crystal; case; functional; remark; result
adsorbate-free Mo (110) facet; "C atom (bonded to 2 H, O and C; one of 4 alike) of intact adsorbed Hf(OEt)4, areal coverage of 0.65 per square nanometer"; r²SCAN+rVV10; -; "bond distance R(C–H) 1.10 Å; bond distance R(C–O) 1.43 Å; internuclear distance of the carbon-carbon bond 1.51 Å; height h above the top non-H atom of the adsorbate-free slab 3.1 Å"
clean (-111) face of HfO2 in the monoclinic phase; C atom (bonded to 3 H and C) of intact adsorbed BuSH, areal coverage of 0.76 per square nanometer; r²SCAN+rVV10; -; "bond distance R(C–H) 1.09 Å; internuclear distance of the carbon-carbon bond 1.52 Å; height h above the top non-H atom of the adsorbate-free slab 3.1 Å"
Si3N4(0001) (β phase, OH: 6.0 nm⁻², NH: 6.0 nm⁻²); "C atom (in C16H40N4Ta, which has no bond to the surface; bonded to 3 H and C; one of 9 alike) of reacted Ta(NtBu)(NEt2)3 (turned into C16H40N4Ta (with H from the slab, with no bond to the surface)), areal coverage of 0.67 per square nanometer"; r²SCAN+rVV10; "the surface is metastable, as it has a lower form; other products may be lower"; "bond distance R(C–H) 1.09 Å; internuclear distance of the carbon-carbon bond 1.53 Å; height h above the top non-H atom of the adsorbate-free slab 7.1 Å"
Cl/Si0.5Ge0.5(100)-(2×1) with two Cl per dimer, one on each atom; "C atom (in C2H5; bonded to 3 H and C) of reacted AlEt3 (split into C4H10AlCl (with Cl from the slab, with no bond to the surface) and C2H5 (on Si)), areal coverage of 0.82 per square nanometer"; r²SCAN+rVV10; "one random arrangement of the alloy; other products may be lower"; "bond distance R(C–H) 1.09 Å; internuclear distance of the carbon-carbon bond 1.52 Å; height h above the top non-H atom of the adsorbate-free slab 0.1 Å"
Ru(0001) with 1 ML of H in fcc sites; "C atom (in C12H31MoN4, which has no bond to the surface; bonded to 3 H and N; C-N 1.48 Å; one of 3 alike) of reacted Mo(NtBu)2(NMe2)2 (turned into C12H31MoN4 (with H from the slab, with no bond to the surface)), areal coverage of 0.63 per square nanometer"; r²SCAN+rVV10; other products may be lower; "bond distance R(C–H) 1.09 Å; height h above the top non-H atom of the adsorbate-free slab 3.7 Å"
adsorbate-free Cu (111) facet; "C atom (in C2H6N; bonded to 3 H and N; one of 2 alike) of reacted Sn(NMe2)4 (split into C6H18N3Sn (on Cu) and C2H6N (on Cu)), areal coverage of 0.67 per square nanometer"; r²SCAN+rVV10; other products may be lower; "bond distance R(C–H) 1.10 Å; bond distance R(C–N) 1.46 Å; height h above the top non-H atom of the adsorbate-free slab 2.6 Å"
(111)-oriented bixbyite Y2O3 with a bare surface; "C atom (in C5H7O2; bonded to H and 2 C) of reacted acetylacetone (enol) (split into C5H7O2 (on Y) and H (on O)), areal coverage of 0.52 per square nanometer"; r²SCAN+rVV10; other products may be lower; "bond distance R(C–H) 1.08 Å; smallest bond length d(C–C) 1.40 Å; max. C-C bond distance 1.42 Å; height h above the top non-H atom of the adsorbate-free slab 1.9 Å"
Pt(111) surface with a 1/4 ML (2×2) oxygen overlayer in fcc hollow sites; "C atom (in C10H9Ru; bonded to H, 2 C and Ru; one of 9 alike) of the adsorbed product of the step RuCp2 → C10H9Ru* + H* (RuCp2 dissociates at a C-H bond of a ring), areal coverage of 0.94 per square nanometer"; r²SCAN+rVV10; "the program warned about the relaxation's electronic state; the product may have lower forms"; "bond distance R(C–H) 1.08 Å; smallest bond length d(C–C) 1.41 Å; max. C-C bond distance 1.43 Å; bond distance R(C–Ru) 2.22 Å; height h above the top non-H atom of the adsorbate-free slab 3.1 Å"
hydroxylated (0001) surface of α-Al2O3 with a bridging OH density of 15.3 nm⁻²; "C atom (in a molecule with no bond to the surface; bonded to 3 H and C; one of 4 alike) of intact adsorbed Hf(NEtMe)4, areal coverage of 0.73 per square nanometer"; r²SCAN+rVV10; -; "bond distance R(C–H) 1.09 Å; internuclear distance of the carbon-carbon bond 1.53 Å; height h above the top non-H atom of the adsorbate-free slab 5.7 Å"
hydroxylated β-Ga2O3(010) at a terminal OH coverage of 5.8 nm⁻² and a bridging OH coverage of 5.8 nm⁻²; "C atom (in C11H25HfN3; bonded to H, 2 C and Hf; one of 5 alike) of reacted HfCp(NMe2)3 (turned into C11H25HfN3 (with H2 from the slab, on O)), areal coverage of 0.73 per square nanometer"; r²SCAN+rVV10; other products may be lower; "bond distance R(C–H) 1.08 Å; smallest bond length d(C–C) 1.41 Å; max. C-C bond distance 1.42 Å; bond distance R(C–Hf) 2.48 Å; height h above the top non-H atom of the adsorbate-free slab 2.4 Å"
pristine (0001) facet of hexagonal-phase La2O3; C atom (bonded to H and 2 O, and to O of the surface) of intact adsorbed HCOOH, areal coverage of 0.83 per square nanometer; r²SCAN+rVV10; "at best metastable, as a reacted form is lower; a bond of the surface opens"; "bond distance R(C–H) 1.10 Å; min. C-O bond distance 1.34 Å; maximum C–O bond length 1.58 Å; C–O(surf) bond length 1.34 Å; height h above the top non-H atom of the adsorbate-free slab 1.5 Å"
OH-terminated α-cristobalite SiO2(101) bearing 4.9 single Si–OH groups per square nanometer; "C atom (in a molecule with no bond to the surface; bonded to 2 H, C and Ru) of intact adsorbed RuCpEt(CO)2, areal coverage of 0.61 per square nanometer"; r²SCAN+rVV10; -; "bond distance R(C–H) 1.09 Å; internuclear distance of the carbon-carbon bond 1.52 Å; bond distance R(C–Ru) 2.17 Å; height h above the top non-H atom of the adsorbate-free slab 4.6 Å"
clean GaN(10-10); "C atom (bonded to 3 H and N; one of 2 alike) of intact adsorbed SiMe3(NMe2), areal coverage of 1.01 per square nanometer"; r²SCAN+rVV10; at best metastable, as a reacted form is lower; "bond distance R(C–H) 1.09 Å; bond distance R(C–N) 1.49 Å; height h above the top non-H atom of the adsorbate-free slab 2.4 Å"